Formula & Space group & Method & Result \\
\hline
LaPt2Ge3 & I4/mmm & DFT-r2SCAN & partial DOS of La 5d states at E$_F$ per eV and La atom 0.82; partial DOS of La 4f states at E$_F$ per eV and La atom 0.12; partial DOS of Pt 5d states at E$_F$ per eV and Pt atom 0.43; partial DOS of Ge 4s states at E$_F$ per eV and Ge atom 0.055; partial DOS of Ge 4p states at E$_F$ per eV and Ge atom 0.38 \\
Fe2AlGe & P4/mmm & DFT-r2SCAN & partial DOS of Fe 3d states at E$_F$ per eV and Fe atom 1.07; partial DOS of Al 3p states at E$_F$ per eV and Al atom 0.12; partial DOS of Ge 4s states at E$_F$ per eV and Ge atom 0.007; partial DOS of Ge 4p states at E$_F$ per eV and Ge atom 0.13 \\
La$_3$NiGa$_5$ & P-62m, No. 189 & DFT-r2SCAN & partial DOS of La 5d states at E$_F$ per eV and La atom 0.56; partial DOS of La 4f states at E$_F$ per eV and La atom 0.066; partial DOS of Ni 3d states at E$_F$ per eV and Ni atom 0.60; partial DOS of Ga 4s states at E$_F$ per eV and Ga atom 0.078; partial DOS of Ga 4p states at E$_F$ per eV and Ga atom 0.31 \\
ZrIr4Zn2Sn & P4/mmm & DFT-r2SCAN & partial DOS of Zr 4d states at E$_F$ per eV and Zr atom 0.13; partial DOS of Ir 5d states at E$_F$ per eV and Ir atom 0.25; partial DOS of Zn 3d states at E$_F$ per eV and Zn atom 0.009; partial DOS of Sn 5s states at E$_F$ per eV and Sn atom 0.038; partial DOS of Sn 5p states at E$_F$ per eV and Sn atom 0.091 \\
CaAg$_2$Ga & Pnma, No. 62 & DFT-r2SCAN & partial DOS of Ca 3d states at E$_F$ per eV and Ca atom 0.30; partial DOS of Ag 4d states at E$_F$ per eV and Ag atom 0.047; partial DOS of Ga 4s states at E$_F$ per eV and Ga atom 0.024; partial DOS of Ga 4p states at E$_F$ per eV and Ga atom 0.57 \\
ordered Y$_3$PTe$_{0.5}$Se$_{1.5}$ & C2/m, No. 12 & DFT-r2SCAN & partial DOS of Y 4d states at E$_F$ per eV and Y atom 0.47; partial DOS of P 3p states at E$_F$ per eV and P atom 0.036; partial DOS of Te 5s states at E$_F$ per eV and Te atom 0.004; partial DOS of Te 5p states at E$_F$ per eV and Te atom 0.050; partial DOS of Se 4p states at E$_F$ per eV and Se atom 0.048 \\
LaCuBi$_2$ & P4/nmm, No. 129 & r2SCAN+rVV10 & partial DOS of La 5d states at E$_F$ per eV and La atom 0.21; partial DOS of La 4f states at E$_F$ per eV and La atom 0.11; partial DOS of Cu 3d states at E$_F$ per eV and Cu atom 0.071; partial DOS of Bi 6s states at E$_F$ per eV and Bi atom 0.021; partial DOS of Bi 6p states at E$_F$ per eV and Bi atom 0.38 \\
La$_3$Mg$_4$In$_4$ & Immm, No. 71 & DFT-r2SCAN & partial DOS of La 5d states at E$_F$ per eV and La atom 0.56; partial DOS of La 4f states at E$_F$ per eV and La atom 0.059; partial DOS of In 5s states at E$_F$ per eV and In atom 0.015; partial DOS of In 5p states at E$_F$ per eV and In atom 0.34 \\
HfAu$_4$ & I4/m, No. 87 & DFT-r2SCAN & partial DOS of Hf 5d states at E$_F$ per eV and Hf atom 0.46; partial DOS of Au 5d states at E$_F$ per eV and Au atom 0.056 \\
Ni$_3$Pd$_2$Pt & P-1, No. 2 & DFT-r2SCAN & partial DOS of Ni 3d states at E$_F$ per eV and Ni atom 1.10; partial DOS of Pd 4d states at E$_F$ per eV and Pd atom 0.58; partial DOS of Pt 5d states at E$_F$ per eV and Pt atom 0.55 \\
CaCoSn2 & Cmcm & DFT-r2SCAN & partial DOS of Ca 3d states at E$_F$ per eV and Ca atom 0.22; partial DOS of Co 3d states at E$_F$ per eV and Co atom 0.75; partial DOS of Sn 5s states at E$_F$ per eV and Sn atom 0.023; partial DOS of Sn 5p states at E$_F$ per eV and Sn atom 0.24 \\
Ba$_2$AgZnN & P2$_1$/m, No. 11 & r2SCAN+rVV10 & partial DOS of Ba 5d states at E$_F$ per eV and Ba atom 0.63; partial DOS of Ag 4d states at E$_F$ per eV and Ag atom 0.030; partial DOS of Zn 3d states at E$_F$ per eV and Zn atom 0.018; partial DOS of N 2p states at E$_F$ per eV and N atom 0.28 \\